At the r²SCAN level, AlScYLaO6 (No. 7) shows a bulk modulus of 186 GPa.
At the r²SCAN level, Sn2Ti6O (No. 164) shows a bulk modulus of 132 GPa.